Simulation summary

## alpha-quartz SiO2 (P3221), Hf_Si–Mg_Si complex, charge -1, spin 1/2, about C1 symmetry, nucleus: Si with 4 O at 1.61 to 1.65 Å, 4.15 Å from the atom with the most spin
HSE06 hybrid DFT results
remark: HSE06, which gave the structure, may spread the hole too far; the isotropic part lacks core polarization
isotropic HFCC of ²⁹Si: 0.86 MHz
²⁹Si anisotropic HFCC A_aniso (A∥ = A_iso + 2A_aniso): -0.20 MHz

## beta-Si3N4, C_Si–Hf_Si complex, charge -3, spin 1/2, about C1 symmetry, nucleus: Si with 4 N at 1.69 to 1.75 Å, 4.06 Å from the atom with the most spin
r2SCAN on HSE06 geometries results
remark: the isotropic part lacks core polarization
isotropic HFCC of ²⁹Si: -22.2 MHz
²⁹Si anisotropic HFCC A_aniso (A∥ = A_iso + 2A_aniso): -1.36 MHz

## diamond cubic Si (Fd-3m), Ga_Si–Se_Si complex, charge 0, spin 1/2, about C3v symmetry, nucleus: Si with 4 Si at 2.35 to 2.36 Å, 3.72 Å from the atom with the most spin, mean of 6 alike
DD-PBE0 on HSE06 geometries results
remark: probably depends on the cell's size; the isotropic part lacks core polarization
isotropic HFCC of ²⁹Si: -14.9 MHz
²⁹Si anisotropic HFCC A_aniso (A∥ = A_iso + 2A_aniso): -0.73 MHz

## 4H-SiC (P63mc), Be on C's site, 4H polytype, charge +1, spin 3/2, on the quasi-cubic site of C, about C3v symmetry, nucleus: Si with 4 C at 1.87 to 1.89 Å, 4.79 Å from the atom with the most spin, mean of 6 alike
HSE06 hybrid DFT results
remark: this charge is never the stable one; the isotropic part lacks core polarization
isotropic HFCC of ²⁹Si: -2.82 MHz
²⁹Si anisotropic HFCC A_aniso (A∥ = A_iso + 2A_aniso): -0.93 MHz